## intermetallic V6MnGa (R-3m), (11-20) surface plane, slab: large
the study of adsorption in BEEF-vdW (on RPBE's structures) results
Bayesian error estimate for the CO adsorption energy (BEEF-vdW): 0.20 eV

## Zr2AlC MAX phase (P63/mmc), (0001) surface
the study of adsorption in BEEF-vdW (on RPBE's structures) results
Bayesian error estimate for the CO adsorption energy (BEEF-vdW): 0.28 eV